ordered Ge1.5Si1.5N4 (R-3m), Ga incorporated on the Si sublattice (Ga_{Si}) (6-fold site), sublattice concentration 1/6; DFT (PBEsol); cell length a: 5.699 Å; cell length c: 13.89 Å; average of the 6 shortest interatomic distances from the doping site: 2.033 Å; relative change in volume per atom: 1.984 %
NiRhCuAl (Pmm2); DFT (PBEsol); cell length a: 2.663 Å; b-axis lattice constant: 3.577 Å; cell length c: 5.133 Å; volumetric mass density: 8.563 g/cm³; mean nearest-neighbor separation: 2.526 Å; minimum distance between any two atoms: 2.514 Å
cubic NbCsO3; DFT (r2SCAN); cell length a: 4.123 Å; volumetric mass density: 6.487 g/cm³; mean nearest-neighbor separation: 2.232 Å; mean separation ⟨d⟩ between niobium and its 6 closest neighbors: 2.061 Å
SiSe2 (C2/c); PBE+D3(BJ); cell length a: 11.14 Å; b-axis lattice constant: 5.859 Å; cell length c: 5.838 Å
ordered Hf0.25Ti0.75Si2 (Amm2), In incorporated on the Si sublattice (In_{Si}) (next to 2 Hf, 6 Si and 4 Ti), 4.17% In substitution; DFT (PBE); cell length a: 7.257 Å; b-axis lattice constant: 3.605 Å; cell length c: 13.89 Å; average of the 12 shortest interatomic distances from the doping site: 2.867 Å; relative change in volume per atom: 1.793 %
Mg2Ti3O8 (P63mc); DFT (PBEsol); cell length a: 5.912 Å; cell length c: 9.353 Å
ordered W0.5Mo0.5O3 (P4mm), Ta incorporated on the W sublattice (Ta_{W}), sublattice concentration 1/4; DFT (PBEsol); cell length a: 5.316 Å; cell length c: 3.978 Å; average of the 5 shortest interatomic distances from the doping site: 1.932 Å; relative change in volume per atom: 0.880 %
Nb3HfC2N2 (P-6m2), O incorporated on the N sublattice (O_{N}), sublattice concentration 1/8; DFT (PBE); cell length a: 3.088 Å; cell length c: 10.92 Å; average of the 6 shortest interatomic distances from the doping site: 2.301 Å; relative change in volume per atom: 0.210 %
Ta2MoCo (Fm-3m); DFT (PBEsol); cell length a: 6.240 Å; volumetric mass density: 14.13 g/cm³; mean nearest-neighbor separation: 2.702 Å; minimum distance between any two atoms: 2.702 Å
Tl2As2TiS6 (P-3); DFT (PBE); cell length a: 6.604 Å; cell length c: 7.416 Å; volumetric mass density: 4.736 g/cm³; mean nearest-neighbor separation: 2.472 Å; minimum distance between any two atoms: 2.302 Å
Al3Cu2, thin (0001)-oriented layer, with a thickness of about 10 Å; DFT (PBEsol); cell length a: 4.091 Å; mean nearest-neighbor separation: 2.483 Å; distance between the outermost atomic planes: 8.502 Å
ordered GaAs0.25Sb0.75 (R3m), Si incorporated on the Ga sublattice (Si_{Ga}) (site 3 of 4), 25% Si substitution; DFT (PBE); cell length a: 4.382 Å; cell length c: 41.42 Å; average of the 4 shortest interatomic distances from the doping site: 2.645 Å; relative change in volume per atom: 0.898 %